First-principles data

crystal; symmetry; theory; remark; mixing energy relative to Pb2SeTe and Pb2STe in the R-3m structure [meV per atom]
rhombohedral Pb8Se3STe4; R-3m, rhombohedral; r2SCAN+rVV10; doubtful: it includes the strain energy of another functional's geometry; 1.942